Simulation summary

Formula & Symmetry & Case & Functional & Remark & Electron affinity [eV] \\
\hline
trigonal Al4Cr2O9 & P-3c1 & (10-10) surface, outermost layer O, subsurface Al2O2, from the bulk band edges & HSE06 & - & 2.81 \\
tetragonal Ca11Si4O18S & I4/mmm & (101) surface, outermost layer CaS, subsurface Ca, from the bulk band edges & HSE06 & - & 0.27 \\
monoclinic BeAlSiO4(OH) & P21/c & (001) surface, outermost layer H, subsurface a half layer of O, BeO (out of BeSiO2), a half layer of Al, SiO (out of BeSiO2), a half layer of O, O and H, from the bulk band edges & HSE06 & - & 0.26 \\
CrVO4-type TiPO4 & Cmcm & (110) surface, ending in P over O, from the bulk band edges & r²SCAN+U & - & 3.98 \\
Ba2Ge & Pnma & (010) surface, ending in Ba2Ge over Ba2Ge, from the bulk band edges & r2SCAN & - & 2.05 \\
cubic perovskite AgNbO3 & - & (210) surface, outermost layer a half layer of AgO, subsurface NbO2, from the bulk band edges & r2SCAN & - & 4.48 \\
Ga4Sb3As & P-43m & (110) surface, ending in Ga2SbAs over Ga2Sb2, from the bulk band edges & HSE06 & - & 4.34 \\
orthorhombic BaCaSn2O6 & Pmn21 & (100) surface, outermost layer BaCaO2, subsurface O, from the bulk band edges & HSE06 & - & 1.77 \\
tetragonal MgCdZn2O4 & I-42m & (110) surface, outermost layer MgCdO2, subsurface O, from the bulk band edges & HSE06 & - & 3.63 \\
rhombohedral Ba3Al3P5 & R-3c & (0001) surface, outermost layer 3 Ba, subsurface 3 P, from the bulk band edges & HSE06 & - & 1.19 \\
orthorhombic CuAlTeSe & I212121 & (101) surface, outermost layer Se, subsurface Al, from the bulk band edges & r2SCAN & - & 4.17 \\
Cu2Al2Se3S & C2 & (110) surface, ending in Se over Al and Se, from the bulk band edges & r2SCAN & - & 3.93 \\
orthorhombic FeSeS & Pmn21 & (101) surface, outermost layer Se, subsurface Fe, from the bulk band edges & r2SCAN & - & 4.01 \\
monoclinic SnSi2O6 & C2/c & (100) surface, outermost layer O, subsurface Sn, from the bulk band edges & HSE06 & - & 4.18 \\
monoclinic La4PdO7 & C2/m & (20-1) surface, outermost layer O, subsurface La, from the bulk band edges & r2SCAN & - & 3.67 \\
triclinic C7H6CuMo2N4O7 & P-1 & (102) surface, outermost layer O, subsurface O and OH, from the bulk band edges & r²SCAN+rVV10 & - & 4.95 \\
LaFeO3 perovskite & Pnma & (001) surface, outermost layer 2 O, subsurface O, from the bulk band edges & r²SCAN+U & - & 3.00 \\
monoclinic Ba2Gd(BO3)2Cl & P21/m & (001) surface, outermost layer Ba, subsurface Cl, from the bulk band edges & HSE06 & - & -0.17 \\
BaSn2O2(OH)2 & P21/m & (100) surface, ending in O over H, from the bulk band edges & r²SCAN+rVV10 & - & 3.21 \\
tetragonal Mg4Te3Se & P-4m2 & (100) surface, outermost layer Mg2TeSe, subsurface Mg2Te2, from the bulk band edges & HSE06 & - & 3.18 \\
orthorhombic Ba4Mn3O10 & Cmce & (010) surface, outermost layer BaO, subsurface Mn, from the bulk band edges & r²SCAN+U & - & 1.42 \\
monoclinic ScAl7N8 & Cm & (021) surface, outermost layer Al4N3, subsurface N, from the bulk band edges & HSE06 & - & 1.53 \\
monoclinic Cu2SiTe3 & Cc & (021) surface, outermost layer a half layer of Te, subsurface Cu, Te and Cu, from the bulk band edges & r²SCAN+rVV10 & - & 4.42 \\
monoclinic Bi2InCrO6 & P21/c & (010) surface, outermost layer O, subsurface O and BiO, from the bulk band edges & HSE06 & - & 3.20 \\
triclinic BiTiNbO6 & P1 & (001) surface, outermost layer a half layer of Bi, subsurface O and O, from the bulk band edges & HSE06 & - & 2.55 \\
HgZnS2 & Pmc21 & (110) surface, ending in HgZnS2 over HgZnS2, from the bulk band edges & HSE06 & - & 4.75 \\
monoclinic Ag2HgSnTe2Se2 & C2 & (001) surface, outermost layer a half layer of Hg, subsurface Te, from the bulk band edges & r²SCAN+rVV10 & - & 5.02 \\
orthorhombic InSbSe3 & Pnma & (102) surface, outermost layer Se, subsurface InSbSe, from the bulk band edges & HSE06 & - & 4.47 \\
Ca2YGaTe5 & Cmc21 & (100) surface, ending in Ca2YGaTe5 over Ca2YGaTe5, from the bulk band edges & r²SCAN+rVV10 & - & 4.16 \\
triclinic AgNi(SO4)2 & P-1 & (10-2) surface, outermost layer O, subsurface O, from the bulk band edges & HSE06 & - & 7.22 \\
CaGe2O5 & Pbam & (100) surface, ending in 2 O over Ca, from the bulk band edges & HSE06 & - & 3.24 \\
tetragonal SmSF & P4/nmm & (001) surface, outermost layer S, subsurface Sm, from the bulk band edges & r2SCAN & 4f levels left out & 5.13 \\